Computed values

## Zr2CoGe in P21/m
PBEsol results
remark: without LO-TO splitting
top zone-centre optical mode: 242 cm-1

## Au1 Cs2 Cu1 I6 in I4/mmm
PBEsol results
remark: without LO-TO splitting
top zone-centre optical mode: 258 cm-1

## Bi6 La1 Y5 in C2/m
PET-OMAD-S (machine-learned potential) results
remark: without LO-TO splitting
top zone-centre optical mode: 157 cm-1

## Hf2PtAu in P21/m
PET-OMAD-S (machine-learned potential) results
remark: without LO-TO splitting
top zone-centre optical mode: 154 cm-1

## Al2 Cu1 Ni1 in R3m
PBEsol results
remark: without LO-TO splitting
top zone-centre optical mode: 359 cm-1

## Au1 Mn1 O3 in P21/m
PBEsol results
remark: not the ground state; without LO-TO splitting
top zone-centre optical mode: 698 cm-1

## Pd2 Sc1 Y1 in P4/mmm
PBEsol results
remark: without LO-TO splitting
top zone-centre optical mode: 235 cm-1

## Co1 Fe1 Ni1 Pd1 in P4mm
PBEsol results
remark: without LO-TO splitting
top zone-centre optical mode: 259 cm-1

## As2 In5 N3 in R-3m
PET-OMat-S (machine-learned potential) results
remark: without LO-TO splitting
top zone-centre optical mode: 397 cm-1

## ScCoGe in P-62m
PBEsol results
remark: without LO-TO splitting
top zone-centre optical mode: 313 cm-1

## Ba1 In1 O6 Te1 in P312
PBEsol results
remark: without LO-TO splitting
top zone-centre optical mode: 651 cm-1

## Bi2 Ca6 Pd1 in P-62m
PBEsol results
remark: without LO-TO splitting
top zone-centre optical mode: 221 cm-1

## CaZnAsCl in R-3m
LDA results
remark: without LO-TO splitting
top zone-centre optical mode: 279 cm-1

## Cr1 Ir4 in I4/m
PBEsol results
remark: without LO-TO splitting
top zone-centre optical mode: 217 cm-1

## Au2 La1 Zn2 in I4/mmm
PBEsol results
remark: without LO-TO splitting
top zone-centre optical mode: 164 cm-1

## CaYCu2Ga4 in Amm2
SevenNet-0 (machine-learned potential) results
remark: without LO-TO splitting
top zone-centre optical mode: 202 cm-1

## ordered SnS0.2Se0.8 in I4/mmm
PBEsol results
remark: without LO-TO splitting
top zone-centre optical mode: 173 cm-1

## Ba2 Ca1 Nb1 O6 in C2/m
MACE-MPA-0 (machine-learned potential) results
remark: without LO-TO splitting
top zone-centre optical mode: 681 cm-1

## At1 O1 Tl3 in P63/mmc
PET-MAD-S 1.6 (machine-learned potential) results
remark: without LO-TO splitting
top zone-centre optical mode: 304 cm-1

## ordered Zr0.8Ti0.2Zn in P4/mmm
PET-OMAD-S (machine-learned potential) results
remark: without LO-TO splitting
top zone-centre optical mode: 225 cm-1

## ordered SrS0.8Se0.2 in C2/m
PBEsol results
remark: without LO-TO splitting
top zone-centre optical mode: 238 cm-1

## Zr5C2N3 in I4/mmm
MACE-MPA-0 (machine-learned potential) results
remark: without LO-TO splitting
top zone-centre optical mode: 533 cm-1

## Ca1 La1 P1 Te1 in R3m
PBEsol results
remark: without LO-TO splitting
top zone-centre optical mode: 235 cm-1

## Y5HfN6 in C2/m
PBEsol results
remark: without LO-TO splitting
top zone-centre optical mode: 567 cm-1

## As1 In6 Sb5 in Amm2
PBEsol results
remark: without LO-TO splitting
top zone-centre optical mode: 157 cm-1

## Ru1 Sn1 Ti1 V1 in F-43m
PBEsol results
remark: without LO-TO splitting
top zone-centre optical mode: 256 cm-1

## YZrB4 in P6/mmm
PBEsol results
remark: without LO-TO splitting
top zone-centre optical mode: 746 cm-1

## K2 Pb1 Se4 Sn2 in C2/m
PBEsol results
remark: without LO-TO splitting
top zone-centre optical mode: 200 cm-1

## Au2InSn in R3m
PET-OMat-S (machine-learned potential) results
remark: without LO-TO splitting
top zone-centre optical mode: 130 cm-1

## Ge1 Mg2 O8 Sn2 in C2/m
rigid-ion Morse (force field) results
remark: without LO-TO splitting
top zone-centre optical mode: 811 cm-1

## MgCd3ZnTe5 in R3m
PET-OMat-S+D3(BJ) (machine-learned potential) results
remark: without LO-TO splitting
top zone-centre optical mode: 273 cm-1

## As2 Hf1 Mn4 in P42/mnm
MACE-MPA-0 (machine-learned potential) results
remark: without LO-TO splitting
top zone-centre optical mode: 331 cm-1